Y₂PtAl₆Ge₄ (#166) | DFT (r2SCAN) | DOS within ~0.4 eV of E_F: 0.211 states/eV per atom
B1 ZrN, point defect In_Zr, 1 in 16 | DFT-PBEsol | DOS within ~0.4 eV of E_F: 0.300 states/eV per atom
Ca₃La₃Sn₄ (#38) | hybrid DFT (HSE06) | DOS within ~0.4 eV of E_F: 0.453 states/eV per atom
Zr₂Ni₃CuGa₂ (#156), point defect Sn_Ga (next to 3 Cu and 3 Ni), 1 in 8 | r²SCAN+SOC | DOS within ~0.4 eV of E_F: 0.517 states/eV per atom
NbTi₂Si₃C₆ (#156), neutral point defect Nb_Si (site 1 of 3), 48-atom cell | DFT (r2SCAN) | DOS within ~0.4 eV of E_F: 0.281 states/eV per atom
Mg2Pt5As2 (P4/mmm) | DFT (r2SCAN) | DOS within ~0.4 eV of E_F: 0.319 states/eV per atom
TiSn₂S₂SeTe₃ (#1) | HSE06+D3(BJ) | DOS within ~0.4 eV of E_F: 0.325 states/eV per atom
Ba₆IrPt₂ (#148), point defect La_Ba, 1 in 24 | vdW-DF-C09 | DOS within ~0.4 eV of E_F: 0.621 states/eV per atom
TaNbW6 (P4/mmm), neutral Ta-on-Nb antisite, 32-atom cell | hybrid DFT (HSE06) | DOS within ~0.4 eV of E_F: 0.336 states/eV per atom
Zr2TiNbN4 (P4mm), O substituting for N (next to 4 Nb, 1 Ti and 1 Zr), 1 in 16 | DFT (r2SCAN) | DOS within ~0.4 eV of E_F: 0.392 states/eV per atom
TiAu₂Al (#225), point defect Pt_Au, 1 in 16 | DFT-PBEsol | DOS within ~0.4 eV of E_F: 0.637 states/eV per atom
ordered W₀.₃₇₅Mo₀.₆₂₅ (#229), point defect Pb_Mo (next to 8 Mo), 1 in 20 | BEEF-vdW | DOS within ~0.4 eV of E_F: 0.551 states/eV per atom